DFT results

Compound  System  Method  Remark  Bond dissociation energy at 0 K [eV]
dissociation of MoF₅ into MoF₄ and F in the gas phase  -  PBE0-D3(BJ)//ωB97X-D3(BJ)  not checked against measurements  3.92
homolytic Ag–allyl bond cleavage in gas-phase Ag(allyl)  -  r2SCAN-D4//ωB97X-D3(BJ)  not checked against measurements  1.15
dissociation of GeClI₂ into GeI₂ and Cl in the gas phase  -  r2SCAN-D4//ωB97X-D3(BJ)  not checked against measurements  2.38
dissociation of NbCl₅ into NbCl₄ and Cl in the gas phase  -  ωB97M-V//ωB97X-D3(BJ)  not checked against measurements  2.73
gas-phase dissociation VCl3(NMe2) → VCl3 + NMe2  -  B2GP-PLYP-D3(BJ)//ωB97X-D3(BJ)  not checked against measurements; spin-contaminated  2.28
gas-phase dissociation InBr3(PMe3) → InBr3 + PMe3  -  r2SCAN-D4//ωB97X-D3(BJ)  not checked against measurements  1.48
gas-phase dissociation CuCl(thf) → CuCl + THF  thf: tetrahydrofuran  PBE0-D3(BJ)//ωB97X-D3(BJ)  not checked against measurements  1.40
dissociation of IrOF₂ into IrF₂ and O in the gas phase  -  ωB97M-V//ωB97X-D3(BJ)  not checked against measurements; unsure, as CCSD(T) disagrees; includes a large, rough spin-orbit shift  3.85
the gas-phase dissociation GeCl4(NMe3) → GeCl3(NMe3) + Cl  -  PBE0-D3(BJ)//ωB97X-D3(BJ)  not checked against measurements  3.16
dissociation of InCl₂Br into InClBr and Cl in the gas phase  -  CCSD(T)//ωB97X-D3(BJ)  not checked against measurements  3.66
gas-phase dissociation RhCp(PF3) → RhCp + PF3  -  B2GP-PLYP-D3(BJ)//ωB97X-D3(BJ)  not checked against measurements; a ground state's spin is unsure  2.29
dissociation of TaOCl₂ into TaOCl and Cl in the gas phase  -  ωB97M-V//ωB97X-D3(BJ)  not checked against measurements; a ground state's spin is unsure; spin-contaminated; lacks the spin-orbit correction  5.34
gas-phase dissociation ZnCl(NMe2) → Zn(NMe2) + Cl  -  B2GP-PLYP-D3(BJ)//ωB97X-D3(BJ)  not checked against measurements  4.53
the gas-phase dissociation SiMe3(iPr) → SiMe2(iPr) + CH3  -  B2GP-PLYP-D3(BJ)//ωB97X-D3(BJ)  not checked against measurements  3.85
dissociation of WHCl₄ into WHCl₃ and Cl in the gas phase  -  B2GP-PLYP-D3(BJ)//ωB97X-D3(BJ)  not checked against measurements  2.99
gas-phase dissociation IrCp(cod) → IrCp + cod  cod: 1,5-cyclooctadiene  B2GP-PLYP-D3(BJ)//ωB97X-D3(BJ)  not checked against measurements  5.66
dissociation of HSO₂ into SO₂ and H in the gas phase  -  B2GP-PLYP-D3(BJ)//ωB97X-D3(BJ)  not checked against measurements  0.70
dissociation of HfHF into HfF and H in the gas phase  -  PBE0-D3(BJ)//ωB97X-D3(BJ)  not checked against measurements  2.65
gas-phase dissociation BH(NMe2) → B(NMe2) + H  -  B2GP-PLYP-D3(BJ)//ωB97X-D3(BJ)  not checked against measurements  3.01
the gas-phase dissociation TeCl(SMe) → Te(SMe) + Cl  -  PBE0-D3(BJ)//ωB97X-D3(BJ)  not checked against measurements  2.62
dissociation of GeCl(NH₂)₂ into Ge(NH₂)₂ and Cl in the gas phase  -  B2GP-PLYP-D3(BJ)//ωB97X-D3(BJ)  not checked against measurements  1.99
dissociation of ReF₆ into ReF₅ and F in the gas phase  -  r2SCAN-D4//ωB97X-D3(BJ)  not checked against measurements  4.46
gas-phase atomization of LuO to Lu + O  -  CCSD(T)//ωB97X-D3(BJ)  not checked against measurements; includes a large, rough spin-orbit shift; an atom's spin-orbit lowering may be too small  6.70
gas-phase dissociation Mo(O)Me → MoO + CH3  -  PBE0-D3(BJ)//ωB97X-D3(BJ)  not checked against measurements  2.80